Computed values

compound & space group & case & method & WF [eV] \\
\hline
LaPd3Si & P4/nmm & (101) surface & r²SCAN & 3.83 \\
HfFeSn & F-43m & (210) surface & r²SCAN & 4.01 \\
NbS & P4/nmm & (111) surface & r2SCAN+rVV10 & 3.90 \\
Ba$_3$SiO$_4$ & I4/mcm, no. 140 & (112) face & r²SCAN & 2.37 \\
Ti$_9$N$_7$ & P-1, no. 2 & (113) face & r²SCAN & 3.08 \\
CuAu$_2$O$_4$ & I4$_1$/a, no. 88 & (100) face & r2SCAN+U+rVV10 & 6.55 \\
HfTi$_4$N$_5$ & I4/mmm, no. 139 & (112) face & r²SCAN & 2.54 \\
La$_2$Ni$_2$Ga & Immm, no. 71 & (110) face, without spin polarization & r²SCAN & 2.34 \\